Computed values

## tetragonal Mo<sub>2</sub>NbW<sub>2</sub> in I4mm, V<sub>W</sub><sup>0</sup> defect (14-fold site), supercell size: 25 atoms
DFT (PBE) results
average outward movement of the atoms coordinating the defect site: -0.019 Å
largest host-atom relaxation distance: 0.059 Å

## orthorhombic NbSi<sub>6</sub>Ta<sub>2</sub> in C222, V<sub>Ta</sub><sup>0</sup> defect, supercell size: 36 atoms
DFT (PBEsol) results
average outward movement of the atoms coordinating the defect site: -0.091 Å
largest host-atom relaxation distance: 0.172 Å

## YSc2InN4 in R3m, neutral Sc vacancy (site 1 of 2), 32-atom cell
DFT (PBEsol) results
average outward movement of the atoms coordinating the defect site: 0.150 Å
largest host-atom relaxation distance: 0.152 Å

## spinel CdIn2O4 in Fd-3m, neutral In vacancy, 28-atom cell
DFT (PBEsol) results
average outward movement of the atoms coordinating the defect site: 0.241 Å
largest host-atom relaxation distance: 0.266 Å

## monoclinic NiPdSi<sub>2</sub> in P2<sub>1</sub>/m, Ni<sub>Si</sub><sup>0</sup> defect (6-fold site), supercell size: 32 atoms
DFT (PBE) results
average outward movement of the atoms coordinating the defect site: 0.125 Å
largest host-atom relaxation distance: 0.236 Å

## AuAg3 in P-6m2, neutral Au vacancy, 36-atom cell
DFT (PBEsol) results
average outward movement of the atoms coordinating the defect site: -0.045 Å
largest host-atom relaxation distance: 0.056 Å

## rhombohedral ordered MgGe<sub>0.5</sub>Si<sub>0.5</sub>O<sub>3</sub> in R3, V<sub>Ge</sub><sup>0</sup> defect, supercell size: 40 atoms
DFT (PBE) results
average outward movement of the atoms coordinating the defect site: 0.201 Å
largest host-atom relaxation distance: 0.354 Å

## spinel zinc chromite, V<sub>Cr</sub><sup>0</sup> defect, supercell size: 28 atoms
DFT (PBEsol) results
remark: not the ground state
average outward movement of the atoms coordinating the defect site: 0.200 Å
largest host-atom relaxation distance: 0.267 Å

## monoclinic GeN<sub>4</sub>Si<sub>2</sub> in Pm, V<sub>N</sub><sup>0</sup> defect (site 2 of 8), supercell size: 28 atoms
DFT (PBEsol) results
average outward movement of the atoms coordinating the defect site: -0.110 Å
largest host-atom relaxation distance: 0.331 Å

## cubic germanium telluride in Fm-3m, V<sub>Ge</sub><sup>0</sup> defect, supercell size: 32 atoms
DFT (PBEsol) results
average outward movement of the atoms coordinating the defect site: 0.005 Å
largest host-atom relaxation distance: 0.038 Å

## TiTaAl6 in Cmmm, neutral Ti vacancy, 32-atom cell
DFT (r2SCAN) results
average outward movement of the atoms coordinating the defect site: -0.002 Å
largest host-atom relaxation distance: 0.114 Å

## hexagonal MoS<sub>2</sub>Se<sub>2</sub>Ta in P-6m2, V<sub>S</sub><sup>0</sup> defect, supercell size: 24 atoms
PBE+D3(BJ) results
average outward movement of the atoms coordinating the defect site: 0.162 Å
largest host-atom relaxation distance: 0.378 Å

## cubic Ge<sub>3</sub>V in Pm-3n, v<sub>V</sub><sup>0</sup> defect, supercell size: 32 atoms
DFT (PBEsol) results
average outward movement of the atoms coordinating the defect site: 0.013 Å
largest host-atom relaxation distance: 0.016 Å

## monoclinic arsenic trisulfide in C2/m, V<sub>As</sub><sup>0</sup> defect (6-fold site), supercell size: 30 atoms
PBE+D3(BJ) results
average outward movement of the atoms coordinating the defect site: 0.004 Å
largest host-atom relaxation distance: 0.430 Å

## 6H-ZnS in P63mc, neutral Zn vacancy (site 3 of 3), 36-atom cell
DFT (LDA) results
average outward movement of the atoms coordinating the defect site: -0.101 Å
largest host-atom relaxation distance: 0.122 Å

## trigonal ordered In<sub>0.75</sub>Ga<sub>0.25</sub>Se in P3m1, V<sub>Ga</sub><sup>0</sup> defect, supercell size: 32 atoms
PBE+D3(BJ) results
average outward movement of the atoms coordinating the defect site: -0.531 Å
largest host-atom relaxation distance: 1.171 Å